DFT results

r2SCAN predicts that K₃GdNb₂O₈ (P3̄m1) has an average Bader volume of K of 20.0 Å3, an average Bader volume of Gd of 14.6 Å3, an average Bader volume of Nb of 11.7 Å3 and an average Bader volume of O of 18.9 Å3.

r2SCAN gives Ca₂IrGe₂ (P4/mbm) an average Bader volume of Ca of 13.5 Å3, an average Bader volume of Ir of 28.8 Å3 and an average Bader volume of Ge of 22.8 Å3.

r2SCAN gives ScAl₃N₄ (Cm) an average Bader volume of Sc of 9.2 Å3, an average Bader volume of Al of 4.0 Å3 and an average Bader volume of N of 17.4 Å3.

r2SCAN predicts that strontium gallium tantalate (C2/m) has an average Bader volume of Sr of 15.6 Å3, an average Bader volume of Ga of 6.7 Å3, an average Bader volume of Ta of 8.7 Å3 and an average Bader volume of O of 12.7 Å3.

r²SCAN+U gives NiCo(TeO₃)₂ (C2) an average Bader volume of Ni of 9.2 Å3, an average Bader volume of Co of 11.3 Å3, an average Bader volume of Te of 18.9 Å3 and an average Bader volume of O of 14.2 Å3.

r2SCAN predicts that Na₃BiCd₂O₆ (C2/m) has an average Bader volume of Na of 8.2 Å3, an average Bader volume of Bi of 12.7 Å3, an average Bader volume of Cd of 14.6 Å3 and an average Bader volume of O of 15.0 Å3.

r2SCAN predicts that CuCdVO₄ (Cmcm) has an average Bader volume of Cu of 12.8 Å3, an average Bader volume of Cd of 13.8 Å3, an average Bader volume of V of 7.5 Å3 and an average Bader volume of O of 13.3 Å3.

r2SCAN predicts that AgZn₃Ga (Cmcm) has an average Bader volume of Ag of 18.7 Å3, an average Bader volume of Zn of 14.3 Å3 and an average Bader volume of Ga of 16.7 Å3.

r2SCAN gives Ta₃Rh₅ (Cmmm) an average Bader volume of Ta of 13.0 Å3 and an average Bader volume of Rh of 16.5 Å3.

r²SCAN+rVV10 predicts that Bi₃₄Ir₃Br₃₇ (P1) has an average Bader volume of Bi of 30.3 Å3, an average Bader volume of Ir of 24.7 Å3 and an average Bader volume of Br of 35.5 Å3.

r²SCAN+rVV10 gives TlPb₂LaBr₈ (P2/m) an average Bader volume of Tl of 31.9 Å3, an average Bader volume of Pb of 26.0 Å3, an average Bader volume of La of 21.9 Å3 and an average Bader volume of Br of 41.6 Å3.

r²SCAN+rVV10 predicts that Mn₂PS₆ (P3̄1m) has an average Bader volume of Mn of 8.9 Å3, an average Bader volume of P of 10.0 Å3 and an average Bader volume of S of 22.4 Å3.

r²SCAN+U gives CeMo₃(BO₃)₄ (R32) an average Bader volume of Ce of 18.1 Å3, an average Bader volume of Mo of 12.7 Å3, an average Bader volume of B of 1.5 Å3 and an average Bader volume of O of 13.6 Å3.

r2SCAN gives Dy2FeGa8 (P4/mmm) an average Bader volume of Dy of 16.1 Å3, an average Bader volume of Fe of 13.6 Å3 and an average Bader volume of Ga of 18.8 Å3.

r2SCAN predicts that Zr₄Ti₂Ga₃N₃ (C2/c) has an average Bader volume of Zr of 13.9 Å3, an average Bader volume of Ti of 10.0 Å3, an average Bader volume of Ga of 22.3 Å3 and an average Bader volume of N of 12.2 Å3.

r2SCAN gives tribarium silicate (I4/mcm) an average Bader volume of Ba of 23.1 Å3, an average Bader volume of Si of 2.8 Å3 and an average Bader volume of O of 15.6 Å3.